At the GGA-PBEsol level, the (100) surface of rutile-type IrO2 (11.4 Å slab) (remark: doubtful: it includes the strain energy of another functional's geometry) shows a surface energy γ of 2.35 J m-2.